Calculated properties

According to rev-vdW-DF2, Al(CH$_3$)$_3$ adsorbed on Br-precovered (8.6 nm⁻²) Al-terminated Al$_3$Ti(110) (A = 1.4 nm²) (remark: the surface itself rearranges; the layer rearranges into a lower form than its reference; an adsorbed state may be short-lived; it may split as it lands; the layer has a lower arrangement that the search missed; may include a further rebuilding of the surface) has a net Bader charge on the adsorbate of -0.01 e, a work function change on adsorption of 0.21 eV and a highest harmonic wavenumber of the adsorbate of 2999 cm-1. According to rev-vdW-DF2, AlH(CH3)2 adsorbed on Al-terminated γ-TiAl(110) precovered with 17.5 Al per nm² (1.37 nm² cell) (remark: an adsorbed state may be short-lived) has a net Bader charge on the adsorbate of -0.25 e, a work function change on adsorption of 0.06 eV and a highest harmonic wavenumber of the adsorbate of 2997 cm-1. According to rev-vdW-DF2, CH$_2$CHCH$_2$-precovered Mo(321) (2.7 CH$_2$CHCH$_2$ per nm²) with adsorbed HCOOH (A = 1.11 nm²) has a net Bader charge on the adsorbate of -1.05 e, a work function change on adsorption of 0.05 eV and a highest harmonic wavenumber of the adsorbate of 3175 cm-1. At the r2SCAN+rVV10 level, NH$_2$/TaC(100), clean surface (molecularly adsorbed at 0.78 per nm²) shows a net Bader charge on the adsorbate of -0.53 e, a work function change on adsorption of -0.15 eV and a magnitude of the adsorbate's Hirshfeld spin moment of 0.00 μB. According to rev-vdW-DF2, CH$_3$ on Rh(111) with 1.3 hfac nm⁻² preadsorbed (1.57 nm² cell, hfac: hexafluoroacetylacetonate) has a net Bader charge on the adsorbate of -0.14 e, a work function change on adsorption of -0.15 eV and a highest harmonic wavenumber of the adsorbate of 2784 cm-1. At the rev-vdW-DF2 level, Si$_2$H$_6$ adsorbate on RuSi(110) in the CsCl structure, terminated by both Ru and Si, carrying 13.4 preadsorbed O per nm² (A = 0.97 nm²) (remark: the surface itself rearranges; it may split as it lands; the layer has a lower arrangement that the search missed; may include a further rebuilding of the surface) shows a net Bader charge on the adsorbate of 0.03 e, a work function change on adsorption of 0.00 eV and a highest harmonic wavenumber of the adsorbate of 2174 cm-1. According to rev-vdW-DF2, SiH$_2$I$_2$ on Me-amd-precovered Co/Si-terminated CoSi(100) (3.2 Me-amd/nm²) (1.56 nm² cell, Me-amd: N,N'-dimethylacetamidinate) (remark: it may split as it lands; the layer has a lower arrangement that the search missed) has a net Bader charge on the adsorbate of -0.01 e, a work function change on adsorption of 0.28 eV and a highest harmonic wavenumber of the adsorbate of 2182 cm-1. According to r2SCAN+rVV10, O$_3$ on GaAs(100)(2×2) terminated by As dimers carrying one H per dimer (molecularly adsorbed at 0.78 per nm²) (remark: at best metastable, as a reacted form is lower in r2SCAN+rVV10; a bond of the surface opens) has a net Bader charge on the adsorbate of -1.32 e and a vacuum level shift on adsorption of 0.02 eV. According to rev-vdW-DF2, Al(CH$_3$)/Al$_3$Ta(110) (Al-terminated, Al precoverage 17.2 nm⁻²) (A = 1.4 nm²) has a net Bader charge on the adsorbate of 0.06 e, a work function change on adsorption of -0.07 eV and a highest harmonic wavenumber of the adsorbate of 3018 cm-1. At the r2SCAN+rVV10 level, SiH3(NMe2) adsorbed on bare β-Si3N4(10-10) (molecularly adsorbed at 0.76 per nm²) (remark: at best metastable, as a reacted form is lower in r2SCAN+rVV10) shows a net Bader charge on the adsorbate of 0.05 e and a vacuum level shift on adsorption of -1.41 eV. At the rev-vdW-DF2 level, CH$_3$CH adsorbed on the Al-terminated NiAl(100) surface shows a net Bader charge on the adsorbate of -1.34 e, a work function change on adsorption (one adsorbate per 1.0 nm²) of -0.04 eV and a highest harmonic wavenumber of the adsorbate of 2949 cm-1. At the r2SCAN+rVV10 level, H$_2$O$_2$ adsorbed on the bare (111) facet of Ni (molecularly adsorbed at 1.20 per nm²) (remark: at best metastable, as a reacted form is lower in r2SCAN+rVV10) shows a net Bader charge on the adsorbate of -0.05 e, a work function change on adsorption of -0.04 eV and a magnitude of the adsorbate's Hirshfeld spin moment of 0.02 μB. According to rev-vdW-DF2, the I adatom on F-precovered, Si-terminated NbSi$_2$(10$\bar{1}$2) (16.3 F/nm²) (A = 1.53 nm²) (remark: the surface itself rearranges; the layer rearranges into a higher form than its reference, and a lower one may exist; the layer has a lower arrangement that the search missed; may include a further rebuilding of the surface) has a net Bader charge on the adsorbate of -0.27 e, a work function change on adsorption of 0.03 eV and a highest harmonic wavenumber of the adsorbate of 144 cm-1. According to rev-vdW-DF2, atomic I coadsorbed with 2.9 preadsorbed PF$_3$ per nm² on Ir(111) (A = 1.03 nm²) has a net Bader charge on the adsorbate of 0.08 e, a work function change on adsorption of -0.34 eV and a highest harmonic wavenumber of the adsorbate of 126 cm-1. At the rev-vdW-DF2 level, CH$_2$CCH$_2$* on Si-terminated NiSi$_2$(111) precovered by CH$_3$* at 5.2 nm⁻² (A = 1.15 nm²) shows a net Bader charge on the adsorbate of -1.73 e, a work function change on adsorption of -0.34 eV and a highest harmonic wavenumber of the adsorbate of 3037 cm-1. At the rev-vdW-DF2 level, HCHO adsorbed on Ru(0001) precovered with trimethylenemethane at 2.9 per nm² (1.02 nm² cell, tmm: trimethylenemethane) shows a net Bader charge on the adsorbate of -0.67 e, a work function change on adsorption of 0.15 eV and a highest harmonic wavenumber of the adsorbate of 2868 cm-1.